First-principles data

| compound | symmetry | case | method | remark | highest Γ-point phonon frequency [cm⁻¹] |
|---|---|---|---|---|---|
| CsWBr6 | R-3m | +4.5% biaxial strain in the (0001) plane | DFT (PBEsol) | without LO-TO splitting | 226 |
| cubic HfFeCoGa | F-43m | - | DFT-LDA | without LO-TO splitting | 250 |
| tetragonal Na2HOCl | P4mm | - | optB88-vdW | without LO-TO splitting | 3517 |
| tetragonal LaPdGaN | P4/nmm | - | PET-OMAD-S (machine-learned potential) | without LO-TO splitting | 595 |
| hexagonal Ta4Nb3 | P6/mmm | biaxially strained by -3.6% in the (0001) plane | hybrid DFT (HSE06) | without LO-TO splitting | 358 |
| tetragonal SrAl2SnSi | I4mm | - | hybrid DFT (HSE06) | doubtful: it relaxed to a cell whose proportions differ from the given one's by over 8%; without LO-TO splitting | 337 |
| antiperovskite Sr3SnO | Pm-3m | -0.8% uniaxial strain along [001] | MACE-MPA-0+D3(BJ) (machine-learned potential) | without LO-TO splitting | 247 |
| monoclinic YSc3Al4Pb4 | Cm | using the YSc3Al4Ge4 cell parameters | DFT (PBEsol) | without LO-TO splitting | 366 |
| InAl3P3Sb | P3m1 | on the lattice of InGa3P3Sb | DFT (r2SCAN) | without LO-TO splitting | 455 |
| tetragonal LaGe2 | I41/amd | using the LaSi2 cell parameters | hybrid DFT (HSE06) | without LO-TO splitting | 305 |
| orthorhombic BaCaZnTe3 | Cmcm | under +4.5% shear between [001] and [100] | DFT (PBEsol) | without LO-TO splitting | 207 |
| tetragonal Zr2VSi2 | P4/mbm | - | DFT (PBEsol) | without LO-TO splitting | 450 |
| defect stannite ZnIn2Se4 | I-42m | - | DFT (r2SCAN) | without LO-TO splitting | 223 |
| tetragonal ZnIn2ZrN4 | I-4 | using the ZnSc2ZrN4 cell parameters | SevenNet-0+D3(BJ) (machine-learned potential) | without LO-TO splitting | 675 |
| orthorhombic NbPd2 | Immm | at p = 2 GPa | DFT (PBEsol) | without LO-TO splitting | 204 |
| trigonal Ru2NiAl3 | P-3m1 | at p = 2.5 GPa | PET-OMat-S (machine-learned potential) | without LO-TO splitting | 355 |